| Compound | Space group | System | Theory | Result |
|---|---|---|---|---|
| CdAg₂GeS₄ | I4̄2m, no. 121 | electrons in the conduction band | HSE06 + spin-orbit coupling | Seebeck coefficient at 300 K (doping 1e+18 per cm³) -280 μV/K; Seebeck coefficient at 300 K (doping 1e+19 per cm³) -111 μV/K; Seebeck coefficient at 300 K (doping 1e+20 per cm³) -30 μV/K |
| αII-VO₅P | - | electrons in the conduction band | HSE06 + spin-orbit coupling | Seebeck coefficient at 300 K (doping 1e+18 per cm³) -696 μV/K; Seebeck coefficient at 300 K (doping 1e+19 per cm³) -498 μV/K; Seebeck coefficient at 300 K (doping 1e+20 per cm³) -302 μV/K; Seebeck coefficient at 300 K (doping 1e+21 per cm³) -126 μV/K |